AgAsO3 in P-1; DFT-r2SCAN; theoretical density: 5.25 g/cc; energy relative to competing phases: 52 meV atom⁻¹; cohesive energy: 3.76 eV per atom
orthorhombic MgCd2S3 in Cmc2_1; r2SCAN+rVV10; E_form: -1.07 eV per atom
cubic strontium magnesium tungstate; DFT-HSE06; calculated E_gap: 4.32 eV; vs measured: Sr2MgWO6 (I4/m): optical gap = 3.6 eV (onset of absorption, approximate)
cubic Mg16GeC7 in Fm-3m; r2SCANh; net magnetization: 0.00 μB/atom
Hg8Cd15PdSe16S8 in P1; r2SCAN+rVV10; E_form: -0.51 eV per atom
tetragonal CdIn2GeAs4(1 0 2) surface in I-4; DFT-r2SCAN (remark: on the second side of (102), next to As and Ge); r2SCAN dissociative adsorption energy of H2 (adjacent fragments): -0.70 eV
CuInSe2 in P-4m2; r2SCAN+rVV10; net magnetization: 0.00 μB/atom
tetragonal Na2Ti2Sb2O(0 0 1) surface in I4/mmm; DFT-r2SCAN; WF: 2.57 eV
monoclinic InSn16(BF4)7F28(1 0 0) surface in Cm; r2SCAN+rVV10 (remark: perhaps lowered by a distortion); surface energy: 0.24 J/m2
rhombohedral strontium cerate in R-3; DD-r2SCANH with spin-orbit coupling; calculated E_gap: 4.93 eV
tetragonal Pd7In(1 1 4) surface in I4/mmm; RPBE; RPBE molecular adsorption energy of H2S: -0.39 eV
rhombohedral InZr4Se8 in R-3m; DFT-r2SCAN; bulk modulus B_0: 21 GPa